GGA-PBE run on MnFe2CoNi2 in P2/m, No. 10 finished: net moment = 1.96 μB per atom